First-principles data

r2SCAN run on LiBiS2 (R-3m, no. 166) finished: volume = 21.5 Å³ per atom
r2SCAN, from the optical spectrum run on TaWB2 (Amm2, no. 38), wavelength: 633, thickness: 10 finished: plasma energy of the free electrons = 6.54 eV
r2SCAN run on BaPb2V2O8 (R-3m, no. 166) finished: density-of-states mass of the electrons = 4.48 mₑ, electron mass in the lightest direction = 1.30 mₑ, electron mass in the heaviest direction = 1.84 mₑ, electrons' distance to the next band at their edge = 0.35 eV, density-of-states mass of the holes = 4.19 mₑ, hole mass in the lightest direction = 1.25 mₑ
r2SCAN run on Hg2W2O7 (P-1, no. 2) finished: net magnetic moment = 0.00 μB per atom
r2SCAN+rVV10 run on Li4CuCl5 (I4/mmm, no. 139) finished: mean electron effective mass = 0.61 electron masses
r2SCAN+D3 run on BaN2 (P4_2/mnm, no. 136) finished: largest atomic moment = 0.13 μB, magnetisation = 0.16 T, size of the spin polarisation at Fermi level = 33 %, lead of parallel spins over the best other order = 11 meV per magnetic atom
HSE06 run on Li2GeTe2 (Pmn21) finished: calculated band gap = 1.22 eV
r2SCAN run on CoRuBe2 (Fm-3m, no. 225) finished: density = 7.50 g/cm³, cohesive energy = 4.83 eV/atom, states at Fermi level = 0.687 per eV per atom
r2SCAN run on YPS (Pnma, no. 62) (remark: without LO-TO splitting) finished: highest zone-center phonon frequency = 420 cm⁻¹
r2SCAN run on La3Pt8 (P-4m2) finished: formation energy = -1.06 eV per atom
r2SCAN+rVV10 run on CaSn3As4 (R-3m, no. 166) finished: net magnetic moment = 0.00 μB per atom
r2SCAN, for one domain at 0 K run on RbBe2F5 (P31m, no. 157) finished: size of the longitudinal piezoelectric coefficient d along c = 6.9 pC/N
r2SCAN+rVV10 run on ThAlH2 (Cmcm) finished: highest plasma frequency = 6.33 eV, ratio of the highest to the middle plasma frequency = 1.4
vdW-DF3-opt2 run on PtSnS (R3) finished: density = 9.81 g/cm³, energy above competing phases = -106 meV/atom [measured: PtSnS (orthorhombic): density 10.06 g/cm³ (X-ray density)]
r2SCAN run on Sb2O2(CO3) (Pc) finished: volume = 13.7 Å³ per atom
an independent-particle absorption spectrum (r2SCAN+rVV10, shifted to HSE06's gap) run on AlNbN2 (P6_3/mmc, no. 194) finished: birefringence at 589 nm = 1.154, refractive index at 589 nm = 3.80, calculated height of the onset of absorption above the band gap = 0.52 eV